{"formula": "NiMoAs", "sg": "P-62m, hexagonal", "case": "Pb substituting for As (Pb(As)) (3-fold site), 1 in 9", "xc": "r²SCAN+SOC", "remark": "doubtful: it includes the strain energy of another functional's geometry", "energy of substitution [eV]": 2.87}
{"formula": "ScRa2SbO6", "sg": "Fm-3m, cubic", "case": "Mg substituting for Sc (Mg(Sc)), 1 in 4", "xc": "DFT (LDA)", "remark": "doubtful", "M_tot per cell [μ_B]": 0.269, "highest spin moment of any atom [μ_B]": 0.023}
{"formula": "Ti3Pt", "sg": "Pm-3n", "case": "W substituting for Pt, 1 in 8", "xc": "OFR2", "remark": "doubtful: it includes the strain energy of another functional's geometry", "energy of substitution [eV]": 3.03}
{"formula": "Ga2In2P3As", "sg": "Amm2, orthorhombic", "case": "neutral In antisite on the P site (In(P)) (site 1 of 2), 32-atom cell", "xc": "DFT-r2SCAN", "average nearest-neighbor outward relaxation at the defect site [Å]": 0.182, "maximum host-atom displacement [Å]": 0.258}
{"formula": "Sr2NH", "sg": "R-3m, rhombohedral", "case": "(11-20)-oriented surface, 13.2 Å film", "xc": "PBEsol+D3", "IP [eV]": 1.68}
{"formula": "Al4CuNi2Co", "sg": "P4mm, tetragonal", "case": "neutral Ni antisite on the Al site (Ni(Al)) (next to 6 Al, 4 Cu and 4 Ni), 32-atom cell", "xc": "vdW-DF2", "electronic DOS in a window of about ±0.4 eV centered on the Fermi energy [states/eV per atom]": 0.437, "spin polarisation in the vicinity of the Fermi level [%]": 5.00, "highest spin moment of any atom [μ_B]": 0.428}
{"formula": "CoFe3", "sg": "P4/nmm, tetragonal", "case": "(100)-oriented surface, 8.4 Å film", "xc": "DFT-PBEsol", "net magnetization [Bohr magnetons per atom]": 2.42}
{"formula": "Bi2CuZnPd10", "sg": "I4/mmm, tetragonal", "xc": "MS1", "electronic DOS in a window of about ±0.4 eV centered on the Fermi energy [states/eV per atom]": 0.676}